DFT results

Q: What does PBE+D3(BJ) give for TaMo3S8 (P-6m2) (+4.5% biaxial strain in the (0001) plane, other dimensions held)?
A: The N(E) within ~0.4 eV of EF is 0.195 states/eV per atom, the energy difference ΔE with respect to the unstrained lattice is 56.56 meV/atom and the average of the two in-plane principal stresses (tension taken as positive) is 10.65 GPa.

Task: estimate the GFN1-xTB (tight binding) result for SnC11 (P-6m2).
Answer: N(E) within ~0.4 eV of EF 0.078 states/eV per atom

Task: estimate the PBE result for V4AlS8 (F-43m, No. 216) (sheared by +1.12% between the [001] and [110] axes).
Answer: N(E) within ~0.4 eV of EF 0.406 states/eV per atom, spin polarisation in the vicinity of the Fermi level -27.85 %, highest spin moment of any atom 1.228 μ_B, energy difference ΔE with respect to the unstrained lattice 0.367 meV/atom and tangential stress 0.573 GPa

Q: What does PBEsol give for CoFeNi6 (Cmmm, No. 65)?
A: The N(E) within ~0.4 eV of EF is 1.153 states/eV per atom, the spin polarisation in the vicinity of the Fermi level is -67.08 % and the highest spin moment of any atom is 2.791 μ_B.

Task: estimate the PBE result for Hf3Zr3TiN7 (I4mm, No. 107).
Answer: N(E) within ~0.4 eV of EF 0.348 states/eV per atom

Q: What does PBEsol give for Ag5InPO6 (P312, No. 149)?
A: The N(E) within ~0.4 eV of EF is 0.158 states/eV per atom.

Q: What does r2SCAN give for ReMoO6 (Cmmm, No. 65) (remark: doubtful)?
A: The N(E) within ~0.4 eV of EF is 0.210 states/eV per atom.

Task: estimate the PBEsol result for orthorhombic Mo2C (+1% (001) biaxial strain).
Answer: N(E) within ~0.4 eV of EF 0.579 states/eV per atom, energy difference ΔE with respect to the unstrained lattice 4.477 meV/atom and average of the two in-plane principal stresses (tension taken as positive) 5.504 GPa

Q: What does PBE+D3(BJ) give for Ta2W2S7Se (P3m1)?
A: The N(E) within ~0.4 eV of EF is 0.324 states/eV per atom.

Task: estimate the r2SCAN+D3(BJ) result for W3ReS4Se4 (P3m1, No. 156) (-2% (0001) biaxial strain).
Answer: N(E) within ~0.4 eV of EF 0.211 states/eV per atom, energy difference ΔE with respect to the unstrained lattice 9.862 meV/atom and average of the two in-plane principal stresses (tension taken as positive) -4.360 GPa

Q: What does rev-vdW-DF2 give for Mo4S5SeTe2 (P3m1, No. 156) (under an applied pressure of 1 GPa) (remark: doubtful)?
A: The N(E) within ~0.4 eV of EF is 0.115 states/eV per atom.

Task: estimate the PBE result for TiV2NbO8 (Immm, No. 71).
Answer: N(E) within ~0.4 eV of EF 0.459 states/eV per atom, spin polarisation in the vicinity of the Fermi level 89.12 % and highest spin moment of any atom 1.165 μ_B

Task: estimate the PBE+D3(BJ) result for NbWMo2S8 (Cm) (at 4.5 GPa) (remark: doubtful).
Answer: N(E) within ~0.4 eV of EF 0.236 states/eV per atom

Q: What does PBEsol give for VZr (Pm-3m, No. 221) (under uniaxial strain of +2.4% in the [001] direction) (remark: doubtful)?
A: The N(E) within ~0.4 eV of EF is 1.200 states/eV per atom.

Task: estimate the r2SCAN result for RuCoNi2Si8 (P4/mmm, No. 123).
Answer: N(E) within ~0.4 eV of EF 0.297 states/eV per atom

Task: estimate the PBE result for AlB2Sb3 (P3m1, No. 156).
Answer: N(E) within ~0.4 eV of EF 0.345 states/eV per atom

Q: What does PBE give for HfZr2Ta3N6 (Pmm2) (+1% biaxial strain in the (010) plane, other dimensions held)?
A: The N(E) within ~0.4 eV of EF is 0.367 states/eV per atom, the energy difference ΔE with respect to the unstrained lattice is 4.783 meV/atom and the average of the two in-plane principal stresses (tension taken as positive) is 6.453 GPa.

Task: estimate the LDA result for VMo3Ge4Si4 (Imm2, No. 44) (-1.2% (001) biaxial strain).
Answer: N(E) within ~0.4 eV of EF 0.301 states/eV per atom

Q: What does r2SCAN give for TaNbVN3 (Pm, No. 6) (+2.4% (100) biaxial strain)?
A: The N(E) within ~0.4 eV of EF is 0.106 states/eV per atom, the energy difference ΔE with respect to the unstrained lattice is 26.86 meV/atom and the average of the two in-plane principal stresses (tension taken as positive) is 17.34 GPa.

Q: What does LDA give for Ir5Sn7 (I4mm) (-1.5% uniaxial strain along [001]) (remark: doubtful)?
A: The N(E) within ~0.4 eV of EF is 0.380 states/eV per atom.

Q: What does LDA give for VMo3Te2S6 (Pm) (+1.6% uniaxial strain along [100], other dimensions held)?
A: The N(E) within ~0.4 eV of EF is 0.398 states/eV per atom, the energy difference ΔE with respect to the unstrained lattice is 3.177 meV/atom and the uniaxial stress (tension positive) is 2.947 GPa.

Q: What does optB86b-vdW give for Nb3MoSi8 (P2/m) (on the lattice of W3MoSi8)?
A: The N(E) within ~0.4 eV of EF is 0.291 states/eV per atom.

Task: estimate the TPSS result for Sr2TiRuO6 (I4/m).
Answer: N(E) within ~0.4 eV of EF 0.253 states/eV per atom, spin polarisation in the vicinity of the Fermi level -67.69 % and highest spin moment of any atom 1.369 μ_B

Q: What does r2SCAN give for VTiGe2 (Immm, No. 71)?
A: The N(E) within ~0.4 eV of EF is 0.591 states/eV per atom.

Q: What does PBE+D3(BJ) give for SnPt3SSe7 (P3m1, No. 156) (+1.6% (0001) biaxial strain)?
A: The N(E) within ~0.4 eV of EF is 0.228 states/eV per atom, the energy difference ΔE with respect to the unstrained lattice is 5.363 meV/atom and the average of the two in-plane principal stresses (tension taken as positive) is 2.526 GPa.

Task: estimate the LDA result for Cu2SiO4 (I41/amd) (+0.8% biaxial strain in the (001) plane).
Answer: N(E) within ~0.4 eV of EF 0.593 states/eV per atom and highest spin moment of any atom 0.000 μ_B

Q: What does PBE give for KYAu10 (P6/mmm, No. 191)?
A: The N(E) within ~0.4 eV of EF is 0.388 states/eV per atom.

Task: estimate the r2SCAN result for Ti4Pt3NiSi8 (Pm).
Answer: N(E) within ~0.4 eV of EF 0.519 states/eV per atom

Task: estimate the PBE result for CrFePt2 (Pmmm, No. 47).
Answer: N(E) within ~0.4 eV of EF 0.883 states/eV per atom and highest spin moment of any atom 2.990 μ_B

Task: estimate the r2SCAN result for TiNbS3Se (P3m1, No. 156).
Answer: N(E) within ~0.4 eV of EF 0.516 states/eV per atom

Q: What does LDA give for Sr3Co2O5Cl2 (I4/mmm)?
A: The N(E) within ~0.4 eV of EF is 0.577 states/eV per atom and the spin polarisation in the vicinity of the Fermi level is -64.00 %.

Task: estimate the LDA result for SrMg4Zr (P-6m2, No. 187) (remark: doubtful).
Answer: N(E) within ~0.4 eV of EF 1.013 states/eV per atom